Calculated properties

We ran DFT (r2SCAN) on cubic Ti7MoN8(100) surface (Fm-3m) (top layer Ti4N4, then Ti3MoN4 and, on the other side, top layer Ti3MoN4, then Ti4N4) and found that its mean surface energy is 1.42 J/m² and its mean tensile surface stress averaged over directions is 4.8 N/m.

We ran DFT (r2SCAN) on monoclinic Sc5S7(001) surface (C2/m) (top layer S, then Sc) and found that its mean surface energy is 0.54 J/m² and its mean tensile surface stress averaged over directions is -0.6 N/m.